Formula, System, Method, Remark, ¹¹⁵In quadrupolar coupling constant C_Q [MHz]
a-In-Ga-O (cation ratio In:Ga = 3:1), "In atom (bonded to 6 O at 2.08 to 2.51 Å), no defects, quench #4", LAK on r2SCAN geometries, "such values missed their lab check, which had only other elements; a learned potential made the glass", -148